HSE12 predicts that the (010) surface of SnGeTe3 in Ima2 (18.9 Å film) (remark: doubtful) has a work function of 4.48 eV.
BEEF-vdW predicts that a thin (10$\bar{1}$0)-oriented layer of Ni$_{3}$V (approx. thickness 8 Å, Pd instead of the outermost Ni) has a work function of 5.08 eV.
vdW-DF2 gives the NiCoZrHf(110) surface in Amm2, orthorhombic (slab thickness = 3.8 Å) a work function of 3.59 eV.
SG4 predicts that the Al$_{6}$Ni$_{3}$Pt(11$\bar{2}$0) surface in P3m1, trigonal (slab thickness = 4.1 Å) has a work function of 4.60 eV.
HSE12 predicts that the Sn$_{3}$CuBa(100) surface in I4mm, tetragonal (slab thickness = 9.8 Å) has a work function of 3.68 eV.
r2SCAN+D3(BJ) gives a two-dimensional crystal of OsOCl$_{2}$ in Immm, orthorhombic (3 ML) (remark: doubtful) a work function of 5.18 eV.
GGA-PBEsol predicts that the PdIrGe$_{2}$(100) surface in Pmn2$_{1}$, orthorhombic (slab thickness = 10.9 Å) has a work function of 4.70 eV.
GGA-PBEsol predicts that the CoPS(010) surface in Pmn2$_{1}$, orthorhombic (slab thickness = 17.5 Å) has a work function of 5.10 eV.
HSE12s gives a thin (100)-oriented layer of ZnRhSr (≈9-Å-thick layer with the outermost Rh substituted by Cu, indices in the ordered crystal's lattice basis) a work function of 3.08 eV.
r²SCAN gives the Ni$_{3}$CoFe(100) surface in I4mm, tetragonal (slab thickness = 3.7 Å) a work function of 4.14 eV.
GGA-PBEsol gives the Ti$_{6}$ZrSb$_{6}$(10$\bar{1}$1) surface in P6/mmm, hexagonal (slab thickness = 12.9 Å) a work function of 4.09 eV.
r2SCAN+D3(BJ) gives the ZnP$_{2}$(010) surface in Pna2$_{1}$, orthorhombic (slab thickness = 7.6 Å) (remark: doubtful) a work function of 5.21 eV.
GGA-PBEsol gives the AlGaAu$_{2}$Ba(100) surface in I$\bar{4}$m2, tetragonal (slab thickness = 8.9 Å) a work function of 3.54 eV.
r²SCAN predicts that a thin (0001)-oriented layer of Ru$_{3}$Nb (approx. thickness 9 Å, Pt instead of the outermost Ru) has a work function of 5.20 eV.
r²SCAN predicts that the FeLaGe$_{3}$(100) surface in I4mm, tetragonal (slab thickness = 8.6 Å) (remark: doubtful) has a work function of 3.81 eV.
GGA-PBEsol predicts that the Mn$_{5}$Nb$_{4}$Zr(101) surface in P4/mmm, tetragonal (slab thickness = 6.0 Å) has a work function of 3.92 eV.
r²SCAN gives the Ni$_{2}$CoFe$_{2}$Mn(110) surface in P4/mmm, tetragonal (slab thickness = 6.9 Å) a work function of 4.50 eV.
GGA-PBEsol gives the Al$_{2}$PdPtLa(100) surface in P4/nmm, tetragonal (slab thickness = 6.5 Å) a work function of 3.87 eV.
LDA predicts that a thin (10$\bar{1}$0)-oriented layer of NiGe (approx. thickness 10 Å, Pd instead of the outermost Ni) has a work function of 4.83 eV.
GGA-PBEsol predicts that a thin (001)-oriented layer of CuZrHfSi$_{4}$ (≈7-Å-thick layer with the outermost Cu substituted by Au, indices in the ordered crystal's lattice basis) has a work function of 4.49 eV.
GGA-PBEsol gives the (100) surface of BaCrS2 in P4/nmm (11.4 Å film) a work function of 3.22 eV.
r²SCAN gives a (100) film of FeCo2Pt (about 7 Å thick, with Mn for the outermost Fe) a work function of 4.57 eV.
rMS-RPBEl predicts that the (100) surface of ZrNbSn in I4/mmm (8.0 Å film) has a work function of 3.92 eV.
r²SCAN predicts that the Nb$_{5}$Te(010) surface in Cmmm, orthorhombic (slab thickness = 20.6 Å) has a work function of 4.86 eV.